DFT-PBEsol run on C2SiW (space group #156), P3m1 order with 38% unlike pairs finished: density of states within about 0.4 eV of the Fermi level = 0.361 states/eV per atom, energy relative to the P63mc order = -37.47 meV/atom
GFN1-xTB (tight binding) run on InGa3N4 (space group Cm), -1% biaxial strain in the (100) plane finished: energy relative to the unstrained cell = 1.617 meV/atom, mean in-plane stress, positive in tension = -1.906 GPa
GFN1-xTB (tight binding) run on ordered Ge0.1Si0.9 (space group #119) finished: hole mass (harmonic mean over directions) = 0.283 m_e, shear modulus (Hill average) = 45.20 GPa, Young's modulus (Hill average) = 114.8 GPa, elastic constant C11 = 150.6 GPa, elastic constant C12 = 38.20 GPa
DFT-PBE run on Cu3Ni3Sn2 (space group #166), at 5 GPa finished: lattice constant a = 4.224 Å, lattice constant c = 20.72 Å, density = 9.399 g/cm³, mean distance to the nearest neighbour = 2.534 Å, shortest distance from Cu to its first shell of neighbours = 2.493 Å, longest distance from Cu to its first shell of neighbours = 2.959 Å
PBE+D3(BJ) run on AuFPSb (space group #156) finished: energy of formation = -0.26 eV/atom
HSE06@PBE run on Al5GaP6 (space group #8), -1.6% uniaxial strain along [010] finished: theoretical band gap = 2.17 eV
DFT-PBE run on Al3PNSb (space group Imm2) finished: energy of formation = -0.35 eV/atom
GLLB-SC run on LiNaNbS6Sb (space group #146) finished: theoretical band gap = 1.36 eV
GFN1-xTB (tight binding) run on B5GaN3P3 (space group #156), at 3 GPa finished: volume = 9.9 Å³/atom
DFT-PBEsol run on Al2InN3 (space group #164) finished: bulk modulus = 229 GPa
DFT (LDA) run on AlB5As6 (space group Amm2) (remark: doubtful: it includes the strain energy of another functional's geometry) finished: energy of formation = 0.49 eV/atom
PET-OMat-S (machine-learned potential) run on Al3As2N (space group #119) finished: elastic constant C44 = 69.19 GPa, Poisson's ratio (Hill average) = 0.249, Vickers hardness (empirical estimate) = 8.275 GPa, longitudinal speed of sound in a polycrystal = 6.630 km/s, transverse speed of sound in a polycrystal = 3.834 km/s, elastic Debye temperature = 481.9 K
MS2 run on Mn2PbSb (space group #187), -1% biaxial strain in the (0001) plane finished: theoretical band gap = 0.00 eV
DFT-PBE run on B2 CoAl (space group Pm-3m) finished: density of states within about 0.2 eV of the Fermi level = 0.429 states/eV per atom, mean Fermi velocity = 2.793 10⁵ m/s
DFT-r2SCAN run on Al2NP (space group #156), +0.75% biaxial strain in the (0001) plane finished: energy relative to the unstrained cell = 1.304 meV/atom, mean in-plane stress, positive in tension = 1.817 GPa
MACE-MPA-0 (machine-learned potential) run on Ba2O6PbTi (space group #225) finished: lowest optical phonon at the zone centre (negative if imaginary) = 47.32 cm⁻¹